We ran r²SCAN on ScOs3C [Pm-3m, no. 221] and found that its magnetic moment per atom is 0.00 μB/atom.
When nickel(III) oxide [R-3c, no. 167] (double counting: following, bands: r2scan, kelvin: 600) is calculated with r2SCAN+DMFT at 600 K, the relative resistivity variation (assumed scattering rate 1/τ → 0.1/τ) is 19 % and the paramagnetic DMFT electronic thermal conductivity at 600 K is 8.7 W/(m K).